First-principles data

Ni₂InSn (Pmm2), neutral Sn_In (next to 1 In, 6 Ni and 2 Sn), simulation box of 24 atoms by r²SCAN → average DOS within approximately ±0.4 eV of the Fermi level 0.491 states/eV per atom
rhombohedral BiAlO₃, Y_Bi, substituted fraction x = 1/8 by HSE → theoretical largest energy gap near the Fermi level 4.199 eV, theoretical HOMO-LUMO gap 4.199 eV
V9Mo2 (C2/m) by HISS → theoretical electronic band gap 0.0 eV
FeCo₂PtN (P4/mmm), neutral Hᵢ, simulation box of 30 atoms by PBEsol+DMFT → long-time d-shell moment in the paramagnet (maximum over sites) 2.474 μ_B, max. d-shell μ_inst 2.746 μ_B
cubic spinel zinc gallate, Zr_Ga, substituted fraction x = 1/8 by r²SCAN+D3(BJ) → substitution energy E_sub -1.4 eV
Co7Cu (R-3m) by OFR2 → average DOS within approximately ±0.4 eV of the Fermi level 0.968 states/eV per atom, spin polarization P close to the Fermi level -68.79 %, maximum local spin moment 1.739 μ_B
KMnF4 (P21/c), (010) surface, 3.8 Å film by BEEF-vdW → net magnetic moment μ 0.7 μB per atom
ScCu2Si2 (I4/mmm) by DFT-LDA → average DOS within approximately ±0.4 eV of the Fermi level 0.253 states/eV per atom
Cu4InGaAl2S8 (Amm2) by SCAN → effective mass of electrons 0.22 m₀
Cu₅Ge (Cmmm), (100) slab, film thickness 7.3 Å by r²SCAN-L → workfunction 4.6 eV
MgZn₇S₇Te (P1), neutral v_S (site 5 of 7), 32-atom simulation cell, with respect to the elemental phases by DFT-LDA (remark: doubtful: it includes the strain energy of another functional's geometry) → formation energy 3.9 eV
KLiMgO₂ (C2/m), neutral v_Mg, 30-atom simulation cell, with respect to the elemental phases by SCAN (remark: doubtful: it includes the strain energy of another functional's geometry) → formation energy 7.5 eV
NiGaF6 (R-3), (10-10) surface, 7.1 Å film by BEEF-vdW → E_vac − E_CBM 9.0 eV
SrAg₂GeSi (I4mm), (100) slab, film thickness 6.6 Å by vdW-DF2 → workfunction 4.2 eV
MgPbSSe (P-6m2), neutral Pb_Se, 32-atom simulation cell, with respect to the elemental phases by PET-OMat-S (machine-learned potential) (remark: doubtful: it includes the strain energy of another functional's geometry) → formation energy 3.4 eV
Au₅AgSb (P4/mmm) by r²SCAN → average DOS within approximately ±0.4 eV of the Fermi level 0.384 states/eV per atom
alpha-B (R-3m), Ni substituting for B (7-fold site), 1 in 48 by r²SCAN → substitution energy E_sub 1.5 eV
In₂Al₃N₅ (R3m), neutral v_Al (site 2 of 3), simulation box of 40 atoms by PBEsol+D3(BJ) (remark: doubtful: the moment doesn't fit the electron count, so bands are partly filled on this k-mesh) → M_tot per cell 2.789 μ_B, maximum local spin moment 0.462 μ_B
HfNb₂Mo₃ (P4/mmm), Sc_Nb, substituted fraction x = 1/8 by r²SCAN → lattice constant a 3.244 angstrom, lattice parameter c 9.841 angstrom, average nearest-neighbor distance at the 8-coordinate dopant site 2.837 angstrom, relative change in mean atomic volume 0.678 %
TaPtCuZn (F-43m) by PET-MAD-S 1.6 (machine-learned potential) → bulk modulus B 175 GPa
Ti6Co7 (R-3m), (10-11) surface, 4.0 Å film by r²SCAN (remark: doubtful) → workfunction 3.7 eV
In3Ga2Al3As8 (Cm), Sn substituting for Al (site 1 of 3), 1 in 9 by HSE → theoretical largest energy gap near the Fermi level 0.978 eV, theoretical HOMO-LUMO gap 0.000 eV
Hg₃Se₂Te (Pmm2), neutral v_Se (site 2 of 3), simulation box of 24 atoms by r²SCAN+SOC → theoretical HOMO-LUMO gap 0.000 eV
MoCo₂Ni (I4/mmm), neutral v_Mo, simulation box of 32 atoms by vdW-DF-cx → average DOS within approximately ±0.4 eV of the Fermi level 1.254 states/eV per atom, spin polarization P close to the Fermi level -22.90 %, M_tot per cell 9.999 μ_B, maximum local spin moment 0.912 μ_B
Y₂Ni₃TiGe₄ (C222) by r²SCAN → average DOS within approximately ±0.4 eV of the Fermi level 0.458 states/eV per atom
MgScZr₂ (Pmm2) by HSE (remark: doubtful: it includes the strain energy of another functional's geometry) → formation energy from the elements 0.0 eV atom⁻¹
Co3Si (P63/mmc), Cd substituting for Co, 1 in 18 by r²SCAN+rVV10 → substitution energy E_sub 2.4 eV
TaNbC (P3m1), neutral v_Ta, 27-atom simulation cell, with respect to the elemental phases by vdW-DF-C09 (remark: doubtful: it includes the strain energy of another functional's geometry) → formation energy 5.5 eV
Ti₃TaIn₂C₂ (P3m1) by MACE-MPA-0 (machine-learned potential) → shear modulus (VRH average) 77.20 GPa, modulus of elasticity (Hill average) 196.9 GPa, elastic modulus C11 266.7 GPa, elastic modulus C12 100.6 GPa, elastic modulus C13 82.36 GPa, elastic modulus C33 253.4 GPa
Nb₃WPt₂Al₆ (R3m) by revTPSS → average DOS within approximately ±0.4 eV of the Fermi level 0.404 states/eV per atom
Zr2Ta2WC5 (Cm) by GGA-PBEsol → average DOS within approximately ±0.4 eV of the Fermi level 0.298 states/eV per atom
CdHgSe₂ (I-42d), neutral v_Hg, simulation box of 32 atoms by HSE → theoretical largest energy gap near the Fermi level 0.847 eV, theoretical HOMO-LUMO gap 0.000 eV